[PBE0-D3(BJ)/SMD//B3LYP-D4] wet-chemical oxidation of the germanium–silicon bond in GeHF2–SiH3 (SiGe cluster model) by aqueous peracetic acid, stepwise oxidation mechanism, 3 additional explicit waters, etchant concentration 1 mol/L (remark: this method missed its lab check): ΔG_RC relative to isolated reactants (T = 25 °C) = 23.3 kJ/mol, G(intermediate) − G(separated reactants) with the bond still intact at 25 °C = 65.5 kJ/mol, Gibbs energy of the second transition state relative to the separated reactants (2 Ge-O bonds form, Ge-Si breaks, O-O breaks and 2 H transfers, 25 °C) = 76.3 kJ/mol, Gibbs free energy of the product complex relative to the separated reactants at 25 °C = -417.9 kJ/mol
[r²SCAN+rVV10] hydroxylated anatase TiO2(001), with 4.7 terminal OH per nm², etch step *Ti + *OH + HCl(g) + H2O(g) → *Ti-Cl + H2O(g) + H2O(g) (HCl turning OH into H2O, with H2O as the proton's relay), 1.28 nm² cell (remark: the saddle covers only a later part of the step): zero-point energy (ZPE) contribution to the barrier height, relative to the path's starting point = -0.01 eV, ΔZPE‡ (separated reactants → TS) = 0.21 eV